DD-PBE0 gives amorphous InGaZnO<sub>4</sub> with an O vacancy, quenched at a rate of 270 K/ps (Δμ = 0 relative to ½O<sub>2</sub>, E<sub>F</sub> = CBM, sample 4 with 168 atoms) (remark: a learned potential made the glass; not checked against measurements) a formation energy E^f[X^q] of the lowest-energy site, q = +2 of 2.59 eV and a formation energy E^f[X^q] of the lowest-energy site, q = 0 of 2.65 eV.